Computed values

Within DFT-r2SCAN, hexagonal Al2Cu3Zr3 (P63/mcm) is found to have a plasma frequency of 2.48 eV, a rms Fermi velocity of 2.32 ×10⁵ m/s, a resistivity times mean free path of 21.0 ×10⁻¹⁶ Ω m², a lowest plasma frequency of 2.07 eV, a highest plasma frequency of 3.13 eV and a resistivity times mean free path along best axis of 14.7 ×10⁻¹⁶ Ω m². Within DFT-r2SCAN, orthorhombic AlMnTa (Imma) is found to have an elastic constant (C11) of 324 GPa, an elastic constant (C12) of 58.2 GPa, an elastic constant (C13) of 66.9 GPa, an elastic constant (C22) of 328 GPa, an elastic constant (C23) of 61.6 GPa and an elastic constant (C33) of 315 GPa. Within DFT-r2SCAN, orthorhombic TiHf3 (Imm2) is found to have an electrons per atom (filled shells, Hf 5d) of 3.1, a band centre from the Fermi level (filled shells, Hf 5d) of -1.78 eV, an electrons per atom (filled shells, Ti 3d) of 2.8 and a band centre from the Fermi level (filled shells, Ti 3d) of -1.34 eV. orthorhombic magnesium selenate (Cmcm) was studied in DFT-r2SCAN, where its energy above hull equals 0.0 meV/atom, its cohesive energy equals 4.17 eV/atom and its density equals 3.83 g/cm³. Within DFT-r2SCAN, cubic GaRuCoCr (F-43m) is found to have a nearest neighbours (Co–Ga) of 2.54 Å, a nearest neighbours (Cr–Co) of 2.54 Å and a nearest neighbours (Cr–Ru) of 2.54 Å. monoclinic V3Zn2MgO8 (C2/m) was studied in r2SCAN+SOC, where its magnetic anisotropy constant equals 0.074 MJ/m³ and its magnetic anisotropy energy equals 0.023 meV per magnetic atom. PtAg5 (Cmmm) was studied in DFT-r2SCAN, where its mean Bader charge (Pt) equals -0.49 e and its mean Bader charge (Ag) equals 0.10 e. rhombohedral Sc3S2 (R-3c) was studied in DFT-r2SCAN, where its permittivity at 633 nm (ε1) equals -1.6 and its permittivity at 633 nm (ε2) equals 10. orthorhombic Ga4RuNiY2 (Amm2) was studied in DFT-r2SCAN, where its nearest neighbours (Ni–Ga) equals 2.47 Å, its nearest neighbours (Ru–Ga) equals 2.56 Å, its nearest neighbours (Y–Ru) equals 2.84 Å and its nearest neighbours (Y–Ni) equals 2.85 Å. rhombohedral Ru3V3Si2 (R3m) was studied in DFT-r2SCAN, where its energy of formation equals -0.62 eV/atom. orthorhombic PtPd3Si2 (Pmc21) was studied in DFT-r2SCAN, where its electrons per atom (filled shells, Pd 4d) equals 9.3, its band centre from the Fermi level (filled shells, Pd 4d) equals -4.09 eV, its electrons per atom (filled shells, Pt 5d) equals 9.1, its band centre from the Fermi level (filled shells, Pt 5d) equals -3.91 eV, its electrons per atom (filled shells, Si 3p) equals 2.8 and its band centre from the Fermi level (filled shells, Si 3p) equals -4.94 eV. Within DFT-HSE06, cubic iridium trifluoride (Fd-3m) is found to have a calculated band gap of 3.49 eV. rhombohedral MgNa3K3Cl8 (R-3m) was studied in DFT-r2SCAN, where its r2SCAN gap without the coupling equals 5.85 eV. Within DFT-r2SCAN, orthorhombic Zn2BaSi2O7 (Cmcm) is found to have a field gradient Vzz (Ba) of 15.4 ×10²¹ V/m², a field gradient's asymmetry (Ba) of 0.28, a quadrupole coupling size (Ba) of 88.1 MHz, a highest NQR line (Ba) of 44.6 MHz, a field gradient Vzz (Zn) of 1.15 ×10²¹ V/m² and a field gradient's asymmetry (Zn) of 0.86. Within DFT-r2SCAN, monoclinic SnHfNa2S4 (P2/m) is found to have a volume of 21.9 Å³/atom. tetragonal EuK2P4O12 (I-4) was studied in DFT-r2SCAN, where its mean Bader basin volume (K) equals 19.6 Å³, its mean Bader basin volume (Eu) equals 18.0 Å³, its mean Bader basin volume (P) equals 2.9 Å³ and its mean Bader basin volume (O) equals 16.5 Å³.